First-principles data

Calculations on CHF2Cl⁻(g, loosely bound complex) → CF2Cl(g) + H⁻(g) with ωB97M-V//ωB97X-D3(BJ) (remark: not checked against measurements) yield a dissociation energy at 0 K of 3.99 eV.
With HSE06 ΔSCF on r2SCAN+rVV10 geometries, we obtain for a Si atom (in C8H11O2Si; bonded to 2 O and C, and to Si of the surface) of the adsorbed product of the step Si-H* + SiPh(OMe)3 → Si-SiPh(OMe)2* + MeOH on Si(100)-(2×1), with one H on each dimer atom (coverage 0.85 per nm²) (remark: not checked against measurements; the product may have lower forms) a core-level Si 2p3/2 binding-energy shift (relative to Si bonded to 3 O and C in gaseous SiPh(OMe)3) of -1.55 eV.
With BEEF-vdW on rev-vdW-DF2 geometries, we obtain for an ordered monolayer of the carboxylic acid C9H18O2 (R-COOH → RCOO* + ½ H2, R = octyl) on bare Cu(111) (3.64 molecules per nm², 1 per cell) (remark: this kind of calculation missed its lab check; such changes were mostly too negative) a coating-induced work function change of -0.81 eV.
Calculations on a Pca2_1 HfO2 (011) slab in vacuum (8 cation layers) (P along c, adsorption of 1 OH⁻ on the P+ surface and 1 H⁺ on the P− surface per 37 Å²) with r2SCAN+rVV10 (remark: the same calculation in HSE06 missed its lab check; sensitive to the arrangement of H; the k-mesh can miss a band edge) yield an ionization energy (IE) from the bulk VBM at the face with positive polarization charge of 7.50 eV and an ionization energy from the bulk VBM at the negative polar surface of 6.18 eV.
Calculations on an Na atom dissolved interstitially in amorphous SiOCN with 11% H content (q = +1, mean over supercells) with DD-PBE0 on r2SCAN geometries (remark: not checked against measurements; the glass is a bond-switching model) yield a ΔE‡ for 10 Å migration from the lowest-energy site of 0.86 eV.
With harmonic transition-state theory on rev-vdW-DF2, we obtain for the reaction Al(CH3)2* → Al(CH3)* + CH3* on Ru(10-15) (remark: this method missed its lab check on barriers) a log10 of the forward rate coefficient in s⁻¹ at 200 °C of 12.6, a log10 of the forward rate coefficient in s⁻¹ at 300 °C of 12.6, a log10 of the forward rate coefficient in s⁻¹ at 400 °C of 12.7 and a log10(k_rev/s⁻¹) at 300 °C, per site at unit coverages of 7.4.
Calculations on the gas-phase dissociative electron attachment e⁻ + InMe(nBu) → InMe⁻ + nBu with CCSD(T)//ωB97X-D3(BJ) (remark: not checked against measurements) yield a thermochemical threshold at 0 K of 0.74 eV.
Calculations on one Hf atom on suspended single-layer 1T-PtS2 with a closest-spaced pair of V_S, one per face with RPBE on r2SCAN+rVV10 geometries (remark: not checked against measurements; may not be converged; the empty opening is metastable; a trap on the path costs more to leave; leaving the opening costs more) yield a cross-layer diffusion barrier starting at the landing site of 0.24 eV.
Calculations on the etch step CH3F(g) → CH3 (on 1 O) + F (on 2 In) (CH3F breaking its C-F bond) on bare bixbyite In2O3(111) (1.78 nm² cell) with transition-state theory on HSE06-D3(BJ)//r2SCAN+rVV10 (remark: not checked against measurements) yield a log10 of the reaction rate per free site in s⁻¹ from the gas phase at 1 Torr and 25 °C of -19.4, a log10 of the reaction rate per free site in s⁻¹ from the gas phase at 1 Torr and 250 °C of -9.7, a log10 of the reaction rate per free site in s⁻¹ from the gas phase at 1 Torr and 600 °C of -4.2, a decadic logarithm of the barrier-crossing rate constant in s⁻¹ from the adsorbed state at 25 °C of -18.3, a decadic logarithm of the barrier-crossing rate constant in s⁻¹ from the adsorbed state at 250 °C of -5.0 and a decadic logarithm of the barrier-crossing rate constant in s⁻¹ from the adsorbed state at 600 °C of 2.2.
With RPBE on rescaled rev-vdW-DF2 geometries, we obtain for substitutional W at a top-layer Si site of the Si-terminated tetragonal MoSi2(112) surface (remark: the same calculation in rev-vdW-DF2 missed its lab check on pure metals) a formation energy of substitutional W on the Si site (referenced to the elemental solids) of 2.58 eV and a segregation energy E_seg with respect to the same type of site at a depth of 4.4 Å (negative if this site is favoured) of 0.14 eV.
Calculations on Ag diffusing by the vacancy mechanism in hexagonal TaN (tantalum mononitride) (P-6m2) (occupying the N lattice site, associated with a missing N atom) with r²SCAN (remark: not checked against measurements; an upper bound; activation energies built on it missed their lab check) yield an activation energy for migration within the (001) plane of 3.97 eV, an upper-bound activation energy for migration in three dimensions of 4.70 eV and a maximum saddle-point energy of the dopant-moving jumps, with the lowest dopant–vacancy pair as zero of 1.29 eV.
Calculations on an O atom (bonded to 4 Zn at 1.90 to 2.04 Å) in glassy InGaZnO4 (pristine structure from quench run 2) with LAK on r2SCAN geometries (remark: such values missed their lab check; a learned potential made the glass) yield a ¹⁷O NMR quadrupolar coupling parameter C_Q of 2.18 MHz.